{"compound": "SmMn6Ge6", "space_group": "No. 191", "method": "r²SCAN", "E_form [eV per atom]": -0.27}
{"compound": "Y8Sc23TiO48", "space_group": "P2", "method": "r²SCAN", "E_form [eV per atom]": -3.80}
{"compound": "InPF6", "space_group": "No. 166", "method": "r²SCAN", "E_form [eV per atom]": -2.63}
{"compound": "ZnTa2O6 (zinc tantalate)", "space_group": "No. 136", "method": "r²SCAN", "E_form [eV per atom]": -2.79}